Calculated properties

Experimentally, KTaO3 (Pm-3m) has a band gap of 3.5 eV (perovskite). cubic KTaO$_{3}$ was studied in DD-r²SCANH, where its calculated VBM–CBM gap equals 4.01 eV.

Within evGW0@PBEsol, La$_{2}$TaNbO$_{8}$ (No. 3) (+0.75% shear deformation between [100] and [010]) is found to have a calculated VBM–CBM gap of 5.81 eV.

CH$_{2}$ClI (No. 33) was studied in DD-RSH-CAM, where its calculated VBM–CBM gap equals 6.41 eV.

Pt$_{3}$Cu$_{3}$Al$_{2}$ (No. 47) was studied in rev-vdW-DF2, where its calculated VBM–CBM gap equals 0.00 eV.

As measured, Zn2SiO4 (willemite, R-3) at ambient pressure has a band gap of 5.4 eV. Within PBEsol+D3, Zn$_{2}$SiO$_{4}$-II (P = 2.5 GPa) is found to have a calculated VBM–CBM gap of 2.77 eV.

Ta$_{4}$IrCu$_{3}$ (No. 47) was studied in hybrid DFT (HSE06), where its calculated VBM–CBM gap equals 0.00 eV.

Within HSE06+D3, C$_{4}$H$_{12}$Br$_{4}$FeP (No. 216) is found to have a calculated VBM–CBM gap of 3.22 eV.

Within hybrid DFT (HSE06), Pb$_{3}$SnCd$_{2}$Te$_{6}$ (No. 164) is found to have a calculated VBM–CBM gap of 0.25 eV.

CS$_{2}$ (No. 62) (P = 1.5 GPa) was studied in r²SCAN+D4, where its calculated VBM–CBM gap equals 2.69 eV.

Within hybrid DFT (HSE06), NaGaS2 (I-42d) (on the lattice of AgGaS2) is found to have a calculated VBM–CBM gap of 4.31 eV.

In$_{7}$Bi$_{2}$ (No. 162) was studied in hybrid DFT (HSE06), where its calculated VBM–CBM gap equals 0.00 eV.

Ba4Pd4Li3AuZn4 (R3m) was studied in DFT (PBEsol), where its calculated VBM–CBM gap equals 0.00 eV.